Simulation summary

NaAuF4 (space group I4/mcm), neutral F vacancy, 24-atom cell
functional: GGA-PBE
net spin magnetic moment per cell: 1 μ_B
largest local magnetic moment (spin contribution): 0.514 μ_B

CsMnI3 (space group P63/mmc), neutral Mn vacancy, 30-atom cell
functional: r²SCAN
net spin magnetic moment per cell: 2.999 μ_B
largest local magnetic moment (spin contribution): 4.443 μ_B

loellingite FeAs2, neutral interstitial Ar atom, supercell size: 24 atoms
functional: r²SCAN
net spin magnetic moment per cell: 1.998 μ_B
largest local magnetic moment (spin contribution): 0.786 μ_B

lithium tantalum niobium oxide Li2TaNbO6 (space group #146), neutral vacant Nb site, supercell size: 40 atoms
functional: revPBE
net spin magnetic moment per cell: 5 μ_B
largest local magnetic moment (spin contribution): 0.945 μ_B

GaInSSe (space group #156), Pb incorporated on the Ga sublattice (next to 1 Ga and 3 S), site fraction 1/8
functional: PBE+D3(BJ)
remark: doubtful: the moment doesn't fit the electron count, so bands are partly filled on this k-mesh
net spin magnetic moment per cell: 0.667 μ_B
largest local magnetic moment (spin contribution): 0.099 μ_B

Ge2SiN4 (space group #9), neutral vacant Ge site (site 1 of 2), supercell size: 28 atoms
functional: GGA-PBEsol
net spin magnetic moment per cell: 4.001 μ_B
largest local magnetic moment (spin contribution): 0.492 μ_B

ScInNP (space group #160), neutral vacant P site, supercell size: 28 atoms
functional: GGA-PBE
net spin magnetic moment per cell: 0.953 μ_B
largest local magnetic moment (spin contribution): 0.523 μ_B

tungsten molybdenum oxide WMoO6 (space group #6), vanadium incorporated on the W sublattice, site fraction 1/4
functional: LDA+U
remark: doubtful
net spin magnetic moment per cell: 0.332 μ_B
largest local magnetic moment (spin contribution): 0.034 μ_B

Co2CrSi (space group Fm-3m), Sn substituting for Si, 1 in 8
functional: AM05
remark: doubtful: the smearing may have much effect on the result
net spin magnetic moment per cell: 32.13 μ_B

Th2N2Se (space group #139), Br incorporated on the Se sublattice, site fraction 1/5
functional: LDA
remark: doubtful
net spin magnetic moment per cell: 0.005 μ_B
largest local magnetic moment (spin contribution): 0.000 μ_B

magnesium zinc oxide MgZn2O3 (space group #36), N incorporated on the O sublattice (next to 2 Mg and 2 Zn), 5.56% N substitution
functional: GGA-PBEsol
net spin magnetic moment per cell: 0.998 μ_B

baddeleyite-type NbNO (space group #14), C incorporated on the N sublattice, 12.5% C substitution
functional: GGA-PBEsol
net spin magnetic moment per cell: 0.922 μ_B
largest local magnetic moment (spin contribution): 0.204 μ_B

Ge3Si3N8 (space group P-6), neutral Si-on-N antisite (next to 2 Ge and 1 Si), 28-atom cell
functional: r²SCAN
remark: doubtful
net spin magnetic moment per cell: 0.333 μ_B
largest local magnetic moment (spin contribution): 0.044 μ_B

BiBa2SbO4Cl2 (space group #38), neutral vacant Cl site (21-fold site), supercell size: 30 atoms
functional: PBEsol+D3
remark: doubtful: the moment doesn't fit the electron count, so bands are partly filled on this k-mesh
net spin magnetic moment per cell: 0.719 μ_B
largest local magnetic moment (spin contribution): 0.080 μ_B

cadmium platinum fluoride CdPtF6 (space group #148), neutral native F interstitial, supercell size: 32 atoms
functional: GGA-PBEsol
net spin magnetic moment per cell: 0.996 μ_B
largest local magnetic moment (spin contribution): 0.147 μ_B

Ga2In2STe3 (space group #156), Zn incorporated on the In sublattice (next to 1 In and 3 Te), site fraction 1/8
functional: rev-vdW-DF2
remark: doubtful: the moment doesn't fit the electron count, so bands are partly filled on this k-mesh
net spin magnetic moment per cell: 0.630 μ_B
largest local magnetic moment (spin contribution): 0.039 μ_B